Simulation summary

DFT (r2SCAN) run on Nd3WO6(BO3) (P6_3) (remark: signs depend on the cell's orientation) finished: e14 = -0.17 C/m2, e15 = 0.49 C/m2, e31 = 0.48 C/m2, e33 = 0.63 C/m2